clean Ir(111) surface, surface Ir atom (bonded to 9 Ir, and to I of the adsorbate; level with the adsorbate-free surface's top heavy atom; one of 6 alike) beside reacted TiI4 (split into I2Ti (on Ir) and 2 × I (on Ir)), surface coverage 0.98 nm⁻²
functional: r2SCAN ΔSCF on r2SCAN+rVV10 geometries
remark: its lab check passed, but had no case like this; other products may be lower
EB(Ir 4f7/2) (EF = 0, calibrated to one experimental line): 60.44 eV
Ir 4f7/2 BE shift from the substrate signal: -0.37 eV
Ir 4f7/2 BE shift from the substrate line (initial-state part only): -0.38 eV
final-state contribution to the Ir 4f7/2 core-level shift relative to the substrate peak: 0.01 eV